Computed values

| crystal | case | theory | remark | shortest bond length Ir-Ir [Å] | longest bond length Ir-Ir [Å] | bond length Ir-Si (to the adsorbate) [Å] |
|---|---|---|---|---|---|---|
| pristine Ir(111) | surface Ir atom (bonded to 9 Ir, and to Si of the adsorbate; 0.1 Å above the adsorbate-free surface's top heavy atom) beside reacted SiH3 (split into SiH (on Ir) and 2 × H (on Ir)), 0.98 nm⁻² coverage | r2SCAN+rVV10 | other products may be lower | 2.64 | 2.88 | 2.28 |